## ordered W$_{0.75}$Mo$_{0.25}$S$_{0.5}$Se$_{1.5}$ (Pm), uniaxial [010] strain of -1.5%
GFN1-xTB (tight binding) results
energy relative to the unstrained cell: 2.276 meV/atom
uniaxial stress, positive in tension: -2.693 GPa

## VRb$_{2}$PAs (Immm), at a pressure of 3 GPa
DFT-PBEsol results
longest distance from V to its first shell of neighbours: 2.404 Å
change in volume: -8.838 %

## ordered Ge$_{0.1}$Si$_{0.9}$ (I$\bar{4}$)
GFN1-xTB (tight binding) results
elastic constant C13: 59.99 GPa
elastic constant C33: 126.6 GPa
elastic constant C44: 56.02 GPa
Poisson's ratio (Hill average): 0.267
Vickers hardness (empirical estimate): 6.865 GPa
longitudinal speed of sound in a polycrystal: 7.666 km/s

## cubic InP (F$\bar{4}$3m)
PW91 results
Poisson's ratio (Hill average): 0.276
Vickers hardness (empirical estimate): 4.796 GPa
longitudinal speed of sound in a polycrystal: 4.725 km/s
transverse speed of sound in a polycrystal: 2.627 km/s
elastic Debye temperature: 292.9 K
lab value: Poisson's ratio 0.36, Knoop hardness 5.4 GPa, longitudinal speed of sound 5.13 km/s, transverse speed of sound 3.1 km/s (zincblende, 300 K), Debye temperature 321 K (zincblende, 300 K)

## beta-Si3N4 (P63/m), -0.8% biaxial strain in the (11-20) plane
PET-OMAD-S (machine-learned potential) results
energy relative to the unstrained cell: 1.894 meV/atom
mean in-plane stress, positive in tension: -3.639 GPa

## CSnO$_{4}$ (P$\bar{3}$m1), at a pressure of 2 GPa
SevenNet-0 (machine-learned potential) results
volume: 18 Å³/atom

## ZrMoCS (P-6m2), +1% biaxial strain in the (0001) plane
DFT (LDA) results
density of states within about 0.4 eV of the Fermi level: 0.524 states/eV per atom

## Co (Fm-3m)
DFT-PBE results
bulk modulus: 211 GPa
lab value: bulk modulus 187 GPa (fcc)

## zinc-blende ZnS (F-43m), +0.75% uniaxial strain along [111]
MS2 results
energy relative to the unstrained cell: 0.355 meV/atom
uniaxial stress, positive in tension: 0.891 GPa

## manganese indium titanium oxide (MnIn$_{2}$TiO$_{6}$) (P$\bar{6}$m2), uniaxial [11$\bar{2}$0] strain of -1%
DFT (LDA) results
net magnetic moment: 0.3 μB/atom

## TaNbO5 (P21/m), -2.4% uniaxial strain along [010]
PBE0@PBE results
computed smallest direct gap: 4.741 eV

## Ge3Si (P3m1)
DFT-HSE06 results
computed band gap: 0.6 eV

## MoSSe, ultrathin sheet, +1.6% in-plane uniaxial strain perpendicular to the shortest lattice vector, other dimensions fixed
DFT (LDA) results
computed band gap: 1.7 eV

## titanium tantalum niobium nitride (TiTaNbN$_{3}$) (Imm2)
DFT-r2SCAN results
volume: 10 Å³/atom

## NbAlP$_{2}$Cl$_{2}$ (P2/m)
DFT-PBEsol results
formation energy: -0.5 eV/atom

## Ca2ZrGeO6 (Amm2)
DFT-PBEsol results
mean electron effective mass: 0.42 m_e